Relaxed structures from a DFT study of SiMe3Cl adsorbed on bare GaP(110)

They can include metastable forms and reference structures, such as a clean host or a free molecule. Learned potentials proposed many of the starting structures, and made any amorphous part.

A slab (C3ClGa30H9P30Si), relaxed in r2SCAN+rVV10 with the first 24 atoms held:
74
Lattice="11.5331 0 0 0 10.8735 0 0 0 29" pbc="T T F"
P 1.923 1.507 5
P 5.767 1.509 5
P 9.61 1.507 5
P 1.922 6.945 5.001
P 5.767 6.945 5
P 9.611 6.945 5.001
Ga 0 0.376 5.609
Ga 3.845 0.375 5.609
Ga 7.688 0.375 5.609
Ga 0 5.812 5.609
Ga 3.845 5.813 5.609
Ga 7.689 5.813 5.609
Ga 1.923 2.694 7.054
Ga 5.767 2.695 7.055
Ga 9.611 2.694 7.054
P 0 4.058 7.123
P 3.844 4.06 7.124
P 7.689 4.06 7.124
Ga 1.922 8.131 7.055
Ga 5.767 8.131 7.055
Ga 9.611 8.131 7.055
P 0 9.496 7.125
P 3.844 9.496 7.125
P 7.689 9.496 7.125
P 1.922 1.372 9.043
P 5.767 1.376 9.044
P 9.608 1.376 9.04
Ga 0.002 5.446 9.039
Ga 3.845 5.444 9.043
Ga 7.686 5.444 9.042
P 1.924 6.825 9.048
P 5.766 6.825 9.05
Ga 3.847 10.871 9.05
Ga 11.529 10.872 9.049
P 9.61 6.822 9.05
Ga 7.687 10.868 9.058
P 0.002 4.049 10.942
Ga 1.925 2.693 11.023
Ga 5.764 2.683 11.035
Ga 9.605 2.698 11.018
P 3.844 4.053 10.952
P 7.681 4.053 10.952
Ga 1.922 8.138 11.041
Ga 5.776 8.139 11.044
Ga 9.598 8.135 11.044
P 3.848 9.5 10.982
P 7.69 9.515 10.989
P 11.528 9.495 10.979
Ga 0.003 0.39 12.48
Ga 3.857 0.385 12.498
Ga 0.006 5.786 12.463
Ga 3.836 5.796 12.47
Ga 7.675 5.792 12.475
Ga 7.701 0.306 12.634
P 1.927 1.517 13.088
P 5.769 1.529 13.094
P 9.624 1.545 13.065
P 1.915 6.929 13.09
P 5.755 6.922 13.089
P 9.613 6.899 13.081
H 10.832 9.158 14.566
Cl 7.642 9.636 14.735
H 11.194 10.809 15.165
C 10.837 9.814 15.441
H 8.889 1.472 16.24
H 0.017 9.391 16.154
Si 9.153 9.906 16.221
H 8.997 7.528 16.82
C 8.806 0.682 16.988
H 7.806 0.719 17.422
C 8.843 8.469 17.352
H 7.825 8.479 17.744
H 9.532 0.889 17.779
H 9.537 8.498 18.197

A slab (C3ClGa30H9P30Si), relaxed in r2SCAN+rVV10 with the first 24 atoms held:
74
Lattice="11.5331 0 0 0 10.8735 0 0 0 29" pbc="T T F"
P 1.923 1.507 5
P 5.767 1.509 5
P 9.61 1.507 5
P 1.922 6.945 5.001
P 5.767 6.945 5
P 9.611 6.945 5.001
Ga 0 0.376 5.609
Ga 3.845 0.375 5.609
Ga 7.688 0.375 5.609
Ga 0 5.812 5.609
Ga 3.845 5.813 5.609
Ga 7.689 5.813 5.609
Ga 1.923 2.694 7.054
Ga 5.767 2.695 7.055
Ga 9.611 2.694 7.054
P 0 4.058 7.123
P 3.844 4.06 7.124
P 7.689 4.06 7.124
Ga 1.922 8.131 7.055
Ga 5.767 8.131 7.055
Ga 9.611 8.131 7.055
P 0 9.496 7.125
P 3.844 9.496 7.125
P 7.689 9.496 7.125
P 1.925 1.376 9.041
P 5.766 1.376 9.044
P 9.611 1.372 9.043
Ga 3.847 5.444 9.042
Ga 7.688 5.444 9.043
Ga 11.53 5.446 9.039
P 1.923 6.822 9.05
P 5.766 6.825 9.05
P 9.609 6.825 9.048
Ga 0.004 10.871 9.049
Ga 7.686 10.87 9.05
Ga 3.846 10.867 9.058
P 11.53 4.049 10.941
Ga 1.927 2.698 11.018
Ga 5.769 2.681 11.036
Ga 9.607 2.693 11.023
P 3.852 4.052 10.951
P 7.688 4.052 10.953
Ga 1.935 8.134 11.044
Ga 5.756 8.139 11.044
Ga 9.61 8.138 11.041
P 0.005 9.495 10.979
P 3.842 9.514 10.99
P 7.685 9.499 10.982
Ga 7.674 0.385 12.498
Ga 11.529 0.391 12.479
Ga 3.859 5.79 12.475
Ga 7.696 5.796 12.471
Ga 11.527 5.784 12.462
Ga 3.829 0.306 12.635
P 1.907 1.546 13.066
P 5.763 1.527 13.095
P 9.604 1.517 13.087
P 1.92 6.896 13.08
P 5.778 6.923 13.09
P 9.617 6.928 13.09
H 0.682 9.161 14.497
Cl 3.874 9.638 14.743
H 0.308 10.794 15.139
C 0.66 9.791 15.39
H 11.468 9.346 16.077
Si 2.33 9.858 16.203
H 2.594 1.422 16.301
H 2.463 7.463 16.729
C 2.658 0.61 17.028
C 2.616 8.386 17.294
H 3.648 0.634 17.486
H 3.629 8.376 17.699
H 1.913 0.793 17.807
H 1.912 8.394 18.129

A slab (C3ClGa30H9P30Si), relaxed in r2SCAN+rVV10 with the first 24 atoms held:
74
Lattice="11.5331 0 0 0 10.8735 0 0 0 29" pbc="T T F"
P 1.923 1.507 5
P 5.767 1.509 5
P 9.61 1.507 5
P 1.922 6.945 5.001
P 5.767 6.945 5
P 9.611 6.945 5.001
Ga 0 0.376 5.609
Ga 3.845 0.375 5.609
Ga 7.688 0.375 5.609
Ga 0 5.812 5.609
Ga 3.845 5.813 5.609
Ga 7.689 5.813 5.609
Ga 1.923 2.694 7.054
Ga 5.767 2.695 7.055
Ga 9.611 2.694 7.054
P 0 4.058 7.123
P 3.844 4.06 7.124
P 7.689 4.06 7.124
Ga 1.922 8.131 7.055
Ga 5.767 8.131 7.055
Ga 9.611 8.131 7.055
P 0 9.496 7.125
P 3.844 9.496 7.125
P 7.689 9.496 7.125
P 1.923 1.372 9.043
P 5.767 1.376 9.044
P 9.608 1.376 9.04
Ga 0.003 5.447 9.039
Ga 3.845 5.445 9.043
Ga 7.686 5.444 9.042
P 1.924 6.825 9.048
P 5.767 6.826 9.05
Ga 3.847 10.871 9.05
Ga 11.53 10.872 9.049
P 9.61 6.822 9.05
Ga 7.688 10.868 9.058
P 0.003 4.05 10.942
Ga 1.926 2.693 11.023
Ga 5.764 2.683 11.036
Ga 9.606 2.699 11.017
P 3.845 4.053 10.953
P 7.681 4.053 10.951
Ga 1.923 8.138 11.041
Ga 5.777 8.14 11.044
Ga 9.598 8.135 11.044
P 3.848 9.5 10.982
P 7.691 9.515 10.99
P 11.528 9.496 10.979
Ga 0.003 0.391 12.48
Ga 3.859 0.385 12.498
Ga 0.006 5.785 12.463
Ga 3.837 5.796 12.471
Ga 7.675 5.791 12.475
Ga 7.703 0.308 12.634
P 1.928 1.517 13.087
P 5.77 1.528 13.094
P 9.626 1.547 13.065
P 1.916 6.929 13.09
P 5.755 6.923 13.09
P 9.613 6.898 13.082
H 10.844 9.173 14.509
Cl 7.655 9.643 14.741
H 11.226 10.804 15.153
C 10.865 9.804 15.402
H 0.05 9.353 16.093
Si 9.191 9.885 16.207
H 8.934 1.451 16.267
H 9.048 7.499 16.772
C 8.861 0.649 17.005
C 8.896 8.431 17.319
H 7.868 0.683 17.455
H 7.881 8.432 17.72
H 9.601 0.841 17.787
H 9.597 8.452 18.158

A slab (C3ClGa30H9P30Si), relaxed in r2SCAN+rVV10 with the first 24 atoms held:
74
Lattice="11.5331 0 0 0 10.8735 0 0 0 29" pbc="T T F"
P 1.923 1.507 5
P 5.767 1.509 5
P 9.61 1.507 5
P 1.922 6.945 5.001
P 5.767 6.945 5
P 9.611 6.945 5.001
Ga 0 0.376 5.609
Ga 3.845 0.375 5.609
Ga 7.688 0.375 5.609
Ga 0 5.812 5.609
Ga 3.845 5.813 5.609
Ga 7.689 5.813 5.609
Ga 1.923 2.694 7.054
Ga 5.767 2.695 7.055
Ga 9.611 2.694 7.054
P 0 4.058 7.123
P 3.844 4.06 7.124
P 7.689 4.06 7.124
Ga 1.922 8.131 7.055
Ga 5.767 8.131 7.055
Ga 9.611 8.131 7.055
P 0 9.496 7.125
P 3.844 9.496 7.125
P 7.689 9.496 7.125
P 1.923 1.372 9.043
P 5.767 1.375 9.044
P 9.608 1.376 9.041
Ga 0.004 5.446 9.038
Ga 3.846 5.444 9.043
Ga 7.686 5.444 9.042
P 1.925 6.825 9.048
P 5.768 6.826 9.05
P 9.611 6.821 9.049
Ga 3.847 10.87 9.05
Ga 11.53 10.871 9.049
Ga 7.688 10.867 9.058
P 0.004 4.048 10.94
P 7.681 4.051 10.95
Ga 1.927 2.692 11.022
Ga 5.766 2.68 11.036
Ga 9.607 2.698 11.018
P 3.847 4.051 10.952
Ga 1.923 8.138 11.041
Ga 5.778 8.139 11.045
Ga 9.6 8.134 11.043
P 3.849 9.499 10.982
P 7.692 9.514 10.99
P 11.529 9.496 10.979
Ga 0.005 0.391 12.481
Ga 3.861 0.384 12.498
Ga 0.008 5.782 12.461
Ga 3.838 5.795 12.471
Ga 7.673 5.788 12.473
Ga 7.709 0.309 12.633
P 1.931 1.517 13.087
P 5.773 1.525 13.095
P 9.629 1.549 13.068
P 1.916 6.927 13.089
P 5.756 6.922 13.091
P 9.613 6.893 13.076
H 10.887 9.182 14.391
Cl 7.673 9.641 14.75
H 11.225 10.787 15.127
C 10.912 9.759 15.32
H 0.133 9.294 15.961
Si 9.262 9.721 16.176
H 8.996 1.264 16.511
H 9.161 7.288 16.474
C 9.018 8.15 17.13
C 8.954 0.386 17.16
H 7.979 0.364 17.648
H 8.018 8.093 17.561
H 9.722 0.5 17.931
H 9.748 8.086 17.942
